Calculated properties

InSb (F-43m) with Cd on 1.56% of the In sites (2.3×10²⁰ cm⁻³) (periodic array of neutral dopants, at the undoped r2SCAN+rVV10 lattice, site symmetry -43m) was studied in r²SCAN (remark: not checked against measurements), where its mean radius R1 of the first coordination shell of Cd equals 2.788 Å, its distance of Cd from the ideal lattice position equals 0.00 Å and its average nearest-neighbor distance of the replaced atom in the undoped crystal equals 2.824 Å.
Within RPBE ΔSCF on r2SCAN+rVV10 geometries, a C atom (bonded to 2 H, C and I) of intact adsorbed EtI on clean (0001) surface of cobalt (coverage 1.19 per nm²) (remark: its lab check passed, but had no case like this; at best metastable, as a reacted form is lower) is found to have a C 1s binding energy (referenced to the Fermi level, calibrated to one measured line) of 284.10 eV.